Compound & Symmetry & Functional & Heat of formation [eV atom⁻¹] \\
\hline
Zr2MnNi3 & P63/mmc & PBE & -0.35 \\
alpha-cristobalite-like CO$_{2}$ & - & PW91 & -0.85 \\